Simulation summary

When an O atom (bonded to 4 In at 2.07 to 2.33 Å) in amorphous In2O3 (defect-free, quenched sample 1) is calculated with r2SCAN (remark: such values missed their lab check; a learned potential made the glass), the quadrupole coupling C_Q of ¹⁷O is -2.05 MHz and the field-gradient asymmetry η is 0.55.